rorisite (calcium fluorochloride)
functional: PBE
computed least direct gap: 5.68 eV

EuAsO4 (space group I41/amd)
functional: r2SCAN+rVV10
formation energy: -2.35 eV/atom

WCrSr2O6 double perovskite (space group No. 87)
functional: r2SCAN
density: 7.02 g/cm³
cohesive energy: 6.03 eV/atom
states at Fermi level: 0.16 per eV per atom

InAgLu (space group No. 189), non-spin-polarized
functional: r2SCAN
bulk modulus: 83 GPa

Fe2CuLiS4 (space group No. 2)
functional: r2SCAN
largest atomic moment: 3.34 μB
magnetisation: 0.00 T
lead of parallel spins over the best other order: -410 meV per magnetic atom

Hg2Li10O7 (space group No. 42)
functional: r2SCAN
volume: 10.2 Å³/atom

La2Ni6Zn11 (space group R-3m)
functional: r2SCAN
computed band gap: 0.00 eV

GST-415 (Ge4SbTe5) (space group No. 87)
functional: r2SCAN+D4
density: 6.45 g/cm³
energy above competing phases: 89 meV/atom
states at Fermi level: 0.43 per eV per atom

cesium orthoborate (Cs3BO3) (space group No. 63), non-spin-polarized
functional: PBE
formation energy: -1.87 eV/atom

Ga3RhO6 (space group R3)
functional: HSE06
computed band gap: 3.86 eV

Sn4MnTi (space group No. 180)
functional: r2SCAN
density: 7.33 g/cm³
energy above competing phases: 36 meV/atom
cohesive energy: 3.60 eV/atom
states at Fermi level: 0.43 per eV per atom

MoVF6 (space group No. 148)
functional: r2SCAN+rVV10
density: 4.31 g/cm³
energy above competing phases: -8 meV/atom
cohesive energy: 4.99 eV/atom